First-principles data

Sr2SnRuO6 (space group I4/m), N on the O site (6-fold site), N doping level: 16.7%
functional: LDA
density of states N(E) averaged over approximately EF ± 0.4 eV: 0.461 states/eV per atom
spin polarisation in the vicinity of the Fermi level: 15.70 %
net spin magnetisation per cell: 0.941 Bohr magnetons
highest spin moment of any atom: 0.342 Bohr magnetons

ordered ZrNCl0.5Br0.5, Bi on the Zr site (site 1 of 2) in a sheet, 1 out of 8
functional: PW91
remark: doubtful
work function Φ: 6.57 eV

L12 FeNi3 (space group Pm-3m), (111) surface plane, 8.1-Å-thick slab
functional: PBEsol
work function Φ: 5.18 eV

CoNiTi2O6 (space group R3)
functional: r2SCAN+rVV10
remark: not the ground state
net spin moment: 0.50 μB per atom

HfTa2Nb3N6 (space group Pm)
functional: rev-vdW-DF2
density of states N(E) averaged over approximately EF ± 0.4 eV: 0.280 states/eV per atom

Si6C5Ge (space group P1)
functional: PBE
density of states N(E) averaged over approximately EF ± 0.4 eV: 0.101 states/eV per atom

VNbC2 (space group P-6m2), (11-20) surface plane, 7.3-Å-thick slab
functional: PBEsol
density of states N(E) averaged over approximately EF ± 0.2 eV: 0.513 states/eV per atom

WTiS2Te2 (space group P-6m2), Cl substituting for Te, 25% Cl
functional: LDA
density of states N(E) averaged over approximately EF ± 0.4 eV: 0.503 states/eV per atom
spin polarisation in the vicinity of the Fermi level: -4.42 %
net spin magnetisation per cell: 0.929 Bohr magnetons
highest spin moment of any atom: 0.631 Bohr magnetons

Ti4HgPbC2 (space group P-6m2), neutral Hg-on-Pb antisite, 32-atom cell, from the pure elements
functional: MACE-MPA-0 (machine-learned potential)
E_f: -0.31 eV

ordered Sn0.25Si0.25Ge0.5 (space group P1), neutral Ge-on-Si antisite defect (site 3 of 3), 24-atom supercell, elemental reference states
functional: RPBE
remark: doubtful: it includes the strain energy of another functional's geometry
E_f: 0.01 eV

ordered Hg0.5Zn0.5O (space group P3m1), (11-20) surface plane, 10.0-Å-thick slab
functional: PBEsol
γ_surf: 0.35 J m-2

WTaS4 (space group P-3m1), neutral Ta vacancy, 48-atom supercell
functional: optB88-vdW
density of states N(E) averaged over approximately EF ± 0.4 eV: 0.294 states/eV per atom

ilmenite NaSbO3, (11-20) surface plane, 5.3-Å-thick slab
functional: CHGNet 0.3.0 (machine-learned potential)
γ_surf: 0.75 J m-2

2H-MoS2 (space group P63/mmc), Fe on the Mo site, 1 out of 8
functional: PBE+D3(BJ)
a-axis lattice constant: 3.146 angstrom
cell length c: 12.01 angstrom
average distance from the dopant site to its 6 nearest neighbors: 2.323 angstrom
per-atom volume change ΔV/V0: -0.588 %

WMo2S2Se4, neutral W-on-Se antisite defect (next to 1 Mo and 2 W) in a sheet, 27-atom supercell, elemental reference states
functional: LDA
remark: doubtful: it includes the strain energy of another functional's geometry
E_f: 6.57 eV

HfZr2S6, neutral S vacancy (next to 1 Hf and 2 Zr) in a sheet, 27-atom supercell
functional: r²SCAN
work function Φ: 5.06 eV